Crystal  Symmetry  Method  Remark  Calculated VBM–CBM gap [eV]
RbInSn2Se6  P1  hybrid DFT (HSE06)  -  2.2
MgNi2Be  P4/mmm  DFT (r2SCAN)  -  0.0
rhombohedral erbium oxyfluoride  -  hybrid DFT (HSE06)  4f levels left out  6.9
YFeI  P63/mmc  hybrid DFT (HSE06)  -  0.0
tetragonal WHf$_{2}$N$_{2}$  I4/mmm  DFT (r2SCAN)  -  0.0
orthorhombic RbCH$_{4}$(HF$_{2}$)  Imm2  hybrid DFT (HSE06)  -  8.6
hexagonal OsZr$_{5}$Sb$_{3}$  P6$_{3}$/mcm  DFT (r2SCAN)  -  0.0
monoclinic CuLuSe$_{2}$  P2$_{1}$/c  hybrid DFT (HSE06)  -  1.9